Computed values

Fe(NH2OH)2(H2O)4³⁺ (aq) (octahedral, sextet, ligand bound by 2 O on N, protonated at amine N ×2; ligand, in any protonation state: hydroxylamine) was studied in B3LYP-D4/C-PCM with no outer waters, where its shortest bond length from Fe to the ligand's O on N equals 1.924 Å, its longest bond length from Fe to the ligand's O on N equals 1.940 Å, its minimum Fe–O(H2O) bond distance equals 2.083 angstrom and its longest Fe–water bond distance equals 2.138 angstrom.